Simulation summary

a-InGaZnO (In:Ga:Zn = 5:1:6), O atom (bonded to 1 In, 1 Ga and 2 Zn; 2.41 Å from the defect) at an O vacancy with one H 2.7 Å away (charge -1; as H on metal; the missing O was bonded to 2 In and 2 Zn; the metals nearest to the vacant site are In at 1.7 Å, Zn at 1.9 Å, In at 2.0 Å, Zn at 2.7 Å and Ga at 3.6 Å) by r2SCAN meta-GGA (remark: not checked against measurements; a learned potential made the glass; it may ionize in a larger cell; metals trap two of the electrons, and in HSE06 such forms are almost never as stable as charge +1; without the cell's charged background, about 0.2 eV higher per unit of positive charge; with the core hole its sign may differ) → O 1s binding energy shift without final-state effects, relative to the O average in the defect-free film 0.12 eV, O 1s binding energy shift in the initial-state approximation, relative to the same atom without the defect -0.07 eV
cubic In₂O₃, nitrogen–vacancy complex (N_O–V_In), charge 0, C1 symmetry, local vibrational mode: the 2nd highest of 2, in a phonon gap by r2SCAN meta-GGA (remark: may lie within the host's longitudinal optical band) → mode kinetic energy fraction on the defect N 0.50, fraction of the mode's kinetic energy on one O atom 1.25 Å from the defect N atom 0.35, angular deviation from ⟨110⟩ of the motion of the nitrogen atom in the defect 5 °
Σ13 (320)[001] symmetric tilt grain boundary in fcc Cu, tension along z (GB normal) at 0 K, ε_xx = ε_yy = 0, 50-site bicrystal, min. width 3.6 Å, inter-GB distance 13 Å, ENCUT = 450 eV, ε_zz referred to the pure bicrystal length, σ_zz > 0 for tension by r2SCAN meta-GGA → normal stress at 13.5% strain 15.3 GPa, normal stress at 15% strain 15.2 GPa
encounter complex for gas-phase conversion of ZrHCl₃ and BH₃ into ZrH₂Cl₂ and BH₂Cl by ligand exchange, multiplicity = 1 by ωB97X-D3(BJ) → H–B Mayer BO (additional inter-reactant bond) 0.70, Hirshfeld partial charge summed over the first reactant's atoms 0.13 e
MoO₂Cl₂ adsorbed on the Si-terminated Mo₃Si(110) surface pre-covered by 11.8 O nm⁻², surface cell area 1.35 nm² by rev-vdW-DF2 (remark: this method missed its lab check on clean surfaces; the surface itself rearranges; the layer rearranges into a higher form than its reference, and a lower one may exist; it may split as it lands; the layer has a lower arrangement that the search missed) → adsorption energy E_ads (negative = bound) -1.24 eV, adsorption energy difference from the bare surface (positive if weaker) 1.73 eV
interstitial hydrogen in amorphous indium aluminum zinc oxide (In:Al:Zn = 3:1:2) by HISS (remark: a learned potential made the glass; not checked against measurements; in r2SCAN it would probably ionise first at some sites) → σ(E_a,min) over sites for a single metal-to-metal H hop, q = -1 0.43 eV
wurtzite AlN with In on 12.5% of the cation sites and Y on 12.5% of the cation sites, stress-free, one quasi-random Al36In6Y6N48 cell, uniform polarization reversal through the layered hexagonal structure by r2SCAN+rVV10 → average relative displacement of anions and cations on polarization reversal 1.187 Å, effective charge per anion over the polarization reversal path -2.98 e
HfC (Fm-3m), B trapped at a vacancy of Hf, B next to 4 C, host C displaced off the lattice sites, including the vacancy's formation, B taken from α-rhombohedral B, removed Hf referred to the pure element by PBEsol on rescaled r2SCAN geometries (remark: not checked against measurements) → dissolution energy neglecting zero-point vibrations 6.57 eV
V_O carrying 2 extra H atoms near the HfO₂/GaN(0001) heterointerface, Ga-face (0001) GaN/a-HfO₂ interface 1, 0.8 Å into the HfO₂ by r2SCAN meta-GGA (remark: one site in one model; shallow levels aren't counted; the passivant doesn't stay bonded at the defect; includes a wider rearrangement of the stack) → lowest-energy charge state with the Fermi level at the GaN valence band edge 4 e, charge state with the lowest formation energy for E_F at the CBM of GaN 0.00 e
parallel MgCl₂/HfS₂ bilayer (MgCl₂ on top) halfway between AbC AbC and AbC BcA stacking, stacking notation starts at the bottom, capitals mark anions, common in-plane lattice imposed on the layers by HSE06-D3(BJ) on r2SCAN+rVV10 geometries (remark: not checked against measurements; sensitive to the layer spacing, which this method didn't relax) → E − E(AbC AbC) 18.89 meV per unit cell
H₃PO₄-mediated scission of the Si–O bond of Si(CH₂OH)(OH)₂-OSiH₃, a cluster model of a low-κ film or a silane monolayer, in water, associative attack at 1 molar etchant, with 3 more water molecules included explicitly by LC-ωPBE-D3(BJ)/SMD//B3LYP-D4 (remark: this method missed its lab check) → Gibbs free energy of the reactant complex relative to the separated reactants at 25 °C 10.5 kJ mol⁻¹, free-energy difference at 25 °C (first intermediate, an adduct, minus separated reactants) 48.0 kJ mol⁻¹, Gibbs free energy of the second transition state (H transfer) relative to the separated reactants at 25 °C 62.7 kJ mol⁻¹, free energy of intermediate 2 (an adduct) with respect to the isolated reactants at 25 °C 59.2 kJ mol⁻¹, Gibbs energy ΔG of the Si–O bond-breaking transition state TS3 at 25 °C referenced to infinitely separated reactants 63.6 kJ mol⁻¹, ΔG(separated reactants → product complex) at 25 °C 26.4 kJ mol⁻¹
cubic Y₂O₃, aluminum–nitrogen complex (Al_Y–N_O), charge +2, spin 1/2, on the Y site with 6 O at a mean 2.28 Å, about C1 symmetry, nucleus: O with 3 Y at 2.18 to 2.20 Å, 2.99 Å from the atom with the most spin by HSE06 hybrid DFT → oxygen-17 hyperfine interaction tensor eigenvalue closest to zero -3.01 MHz, ¹⁷O principal hyperfine coupling constant (middle by magnitude) -3.07 MHz, oxygen-17 hyperfine interaction tensor eigenvalue farthest from zero -13.6 MHz, core spin-polarisation contribution to A_iso(¹⁷O) 2.74 MHz
4H-SiC (P6₃mc), interstitial platinum atom (Ptᵢ), polytype 4H, charge state 0, defect conc. 1E20/cm³, directional avg. by PBEsol (partly with r2SCAN force constants) + T-matrix and Boltzmann transport (remark: the same calculation in r2SCAN missed its lab check; from a small supercell, whose images affect the defect strongly) → κ_lat at 300 K with defect-induced IFC changes alone (defect mass set to zero) 150 W/(m·K)
amorphous In-Ga-Zn oxide (In:Ga:Zn = 2:1:3), O atom (bonded to 1 In, 1 Ga and 1 Zn at 1.81 to 2.12 Å), defect-free, quenched sample 7 by HSE06 on r2SCAN geometries (remark: such values missed their lab check; a learned potential made the glass) → ¹⁷O quadrupolar coupling constant C_Q 5.74 MHz
single F atom on a freestanding h-BN monolayer with one N vacancy, two-sided asymmetry of the relaxed defect, with one side defined as upper by RPBE-D3(0) on r2SCAN+rVV10 geometries (remark: r2SCAN+rVV10 missed the one such barrier measured; only between two bound sites, not for getting free; leaving the opening costs more; partly strain, at r2SCAN+rVV10's lattice constant) → top-to-bottom penetration barrier from the landing site 3.85 eV, penetration barrier from the lower side, relative to the initially adsorbed state 3.85 eV
Ruddlesden-Popper Sr4Zr3O10, (001) film at 0% biaxial strain, space group P21/c, the ideal Ruddlesden-Popper cell's axes a ≤ b, single domain at 0 K and fixed strain by r2SCAN+rVV10 with PBEsol's Born charges and ε∞ (remark: not checked against measurements; the Ruddlesden-Popper cell can't hold tilts that may lower it) → static relative permittivity ε_r (lowest principal value) 21.0, middle eigenvalue of ε_static 28.8, largest eigenvalue of the static dielectric tensor 36.4
Ru diffusion along the Σ9 (114)[1-10] symmetric tilt grain boundary in bcc Mo by DFT (PBEsol) (remark: the same calculation in r2SCAN missed its lab check) → relative energy of substitutional Ru, referenced to the most stable Ru state there 0.00 eV, energy difference between the substitutional Ru–vacancy pair on Mo sites and the most stable state of Ru there 1.55 eV, Ru interstitial(cy) energy relative to the Ru ground-state configuration there 0.97 eV
the reaction Ir(CH2CHCH2)3* → Ir(CH2CHCH2)2(CH2CCH2)* + H* on Ir(111) precovered with 3.1 CH2CHCH2 per nm², 1.61 nm² cell by optB88-vdW//rev-vdW-DF2 (remark: the same calculation in rev-vdW-DF2 missed its lab check on clean surfaces' barriers; it binds differently on the clean surface) → ΔΔE_TS (covered − clean, each vs. gas phase) 0.87 eV
amorphous GeS2, reaction S-S + NH3 → S-NH2 + H-S of one molecule with one S-S bond, at one 2.06 Å bond picked as typical, with the attacked S bonded to 2 S, and the leaving S to 1 S and 1 Ge at an angle of 96° to the bond by rev-vdW-DF2 on r2SCAN+rVV10 geometries (remark: the same calculation in r2SCAN+rVV10 missed its lab check on reaction energies; a learned potential made the glass) → product-state energy with the free molecule plus empty glass as the zero of energy (negative = more stable) 0.18 eV
a-InGaZnO (In:Ga:Zn = 4:1:1), Zn atom (bonded to 5 O; 2.97 Å from the defect) at interstitial H (charge -1; as H on metal; nearest metals In at 1.8 Å, In at 2.1 Å, Zn at 3.0 Å, In at 3.1 Å and In at 3.4 Å) by LAK on r2SCAN geometries (remark: such values missed their lab check; a learned potential made the glass; usually not the lowest form at this charge) → ⁶⁷Zn C_Q 21.1 MHz
Si₀.₅Ge₀.₅(100) with OH bonded to each dimer's Si and H bonded to its Ge, alternating from side to side along the dimer row, band of the Si-O stretch of OH bonded to Si (mixed with the bend of OH bonded to Si; motion of the slab's own bonds; the higher in wavenumber of 2 such; 3 modes per cell), cell area 1.2 nm² by r2SCAN+rVV10 (remark: one random arrangement of the alloy) → average length of the stretching bonds 1.660 Å, Cartesian IFC between the bonded atoms in the bond direction 24.3 eV/Å², relative contribution of the named vibration to the band 45 %
amorphous HfO₂ with a surface fluorine density of 6.7 nm⁻², surface Hf atom (bonded to 6 O, and to F of the adsorbate; 4.0 Å below the adsorbate-free surface's top heavy atom) beside reacted ClF3 (split into ClF2 (on Hf) and F (on Hf)), at a coverage of 0.84/nm² by HSE06 ΔSCF on r2SCAN+rVV10 geometries (remark: its lab check passed, but had no case like this; one small patch, and a learned potential made the glass; the surface is metastable, as it has a lower form; its calibration, in a metal, may not carry over; other products may be lower; less sure for a transition metal in a compound) → Hf 4f7/2 binding energy (referenced to the vacuum level of the adsorbate-free surface, calibrated to one measured line) 21.88 eV
polar orthorhombic (Pca21) HfO2 with Ho on 6.25% of the cation sites and compensating vacancies on 1.56% of the O sites, stress-free, one quasi-random Hf30Ho2O63 cell, uniform polarization reversal through the tetragonal structure by HSE06 on r2SCAN+rVV10 geometries (remark: the tetragonal structure is distorted; 4f levels left out) → theoretical band gap (at the transition state) 5.50 eV
Ru (P6₃/mmc), F-S pair, with F off-centre on a vacant Ru site and S on the Ru site,, 2.59 Å pair in a 96-site cell, parent sites 2.71 Å apart, no host atom common to both first shells, F–Ru coordination number 3 by r2SCAN meta-GGA → relaxation volume change ΔV_rel on pairing -0.4 Å³, greatest distance moved by a host atom 0.10 Å, q_Bader(F) -0.70 e, d_min(F-Ru) 2.19 Å, off-centre shift of fluorine relative to its lattice site 0.79 Å, q_Bader(S) -0.52 e
sinoite (Si₂N₂O), aluminum–nitrogen complex (Al_Si–N_O), charge 0, spin 1, about C1 symmetry, nucleus: N with 2 Si at 1.69 Å and 1 Al at 1.79 Å, 2.89 Å from the atom with the most spin, mean of 2 alike by r2SCAN on HSE06 geometries (remark: the sign means little, as η is near 1) → e²Qq/h (¹⁴N) -1.12 MHz
diamond-cubic Ge, boron–sulfur complex (B_Ge–S_Ge), at the measured lattice, charge 0, spin 1/2, about Cs symmetry, nucleus: S with 1 B at 2.01 Å and 2 Ge at 2.46 Å, part of the defect, 2.96 Å from the atom with the most spin by HSE06 hybrid DFT (remark: the isotropic part lacks core polarization) → isotropic ³³S hyperfine constant 107 MHz, uniaxial hyperfine constant (A∥ − a)/2 of sulfur-33 9.34 MHz
pristine (101) facet of anatase TiO₂, surface O atom (bonded to 2 Ti, and to B of the adsorbate; level with the adsorbate-free surface's top heavy atom) beside intact adsorbed BF3, at a coverage of 0.86/nm² by r2SCAN on r2SCAN+rVV10 geometries → O Bader charge (ground state) -1.32 e, Bader atomic charge q(O) in the core-hole final state, hole charge counted -0.82 e
InGaZnO₄ (P2/m), hafnium–zinc complex (Hf_In–Zn_Ga), Ga and Zn ordered in rows, charge +1, spin 1/2, on the In site with 6 O at a mean 2.19 Å, about Cs symmetry, nucleus: Zn with 4 O at 1.96 to 1.99 Å, part of the defect, 2.64 Å from the atom with the most spin by HSE06 hybrid DFT (remark: the isotropic part lacks core polarization) → isotropic part of the zinc-67 hyperfine coupling -12.1 MHz, ⁶⁷Zn anisotropic hyperfine constant b (A∥ = a + 2b) 1.15 MHz
freestanding HfO₂ membrane with (111) faces and 6 cation layers, derived from the monoclinic P21/c polymorph, bare, defects per 49 Å²: 2 Y on Hf and 1 V_O, dopant position: cation layer 1 (surface) by one-shot HSE06 on r2SCAN+rVV10 orbitals and geometries (remark: the same calculation in r2SCAN+rVV10 missed its lab check) → energy of segregation from the film centre (negative if exothermic) -0.980 eV per Y
unsaturated As bond with As, Ga and In back-bonds, one each, near the interface of Al₂O₃ on As-terminated In₀.₅Ga₀.₅As(001), 1.4 Å into the In0.5Ga0.5As from interface 2, the lower As-terminated (001) face of In0.5Ga0.5As against Al2O3, total charge 0, reaction: As-H → H in one of that atom's back bonds by HISS + transition-state theory with a kT/h prefactor (remark: one path at one site in one model; the bonds that change differ from those named; the reactants have a lower arrangement; not checked against measurements) → log10 of the zero-point-energy-corrected forward reaction frequency in Hz (s⁻¹) at 125 °C 3.3, log10 of the zero-point-energy-corrected forward reaction frequency in Hz (s⁻¹) at 400 °C 7.5
the reaction Rh(CH2CHCHCH2)(Cp)* → Rh(CH2CHCHCH2)* + (Cp)* on Rh(111) precovered with 10.2 O per nm², 1.57 nm² cell by rev-vdW-DF2 (remark: this method missed its lab check on clean surfaces' barriers; an adsorbate's ring lies on the surface, and has nearly left its metal; the saddle has no imaginary mode on a rigid slab) → intrinsic activation energy of the surface step, from the adsorbed reactant 0.20 eV
CH₃C(O)OOH + SiH₂F(SiH₃) → CH₃COOH + SiHF(OH)(SiH₃) (in water), purely implicit solvation in pure water, undissociated molecules at 1 M by ωB97M-V/SMD//B3LYP-D4 (remark: checked against only a few measurements) → free energy of reaction ΔG_r (T = 25 °C) -441.8 kJ mol⁻¹, electronic energy difference ΔE_el (products minus reactants) -451.2 kJ mol⁻¹